DFT results

We ran r2SCAN+rVV10//rev-vdW-DF2 on the formation of Ta(NH3)* and (CH3)3CN* from Ta((CH3)3CN)(NH3)* on the N-terminated (10-11) facet of ε-phase TaN (remark: this method puts whole depositions too far uphill) and found that its reaction energy relative to isolated adsorbed species, without coadsorbate interactions is 0.05 eV.
When the reaction Al(dmap)* → Al* + dmap* on Cu(111) (dmap: 1-dimethylamino-2-propoxide) is calculated with RPBE//rev-vdW-DF2 (remark: this method puts whole depositions too far uphill), the reaction energy relative to isolated adsorbed species, without coadsorbate interactions is 2.62 eV.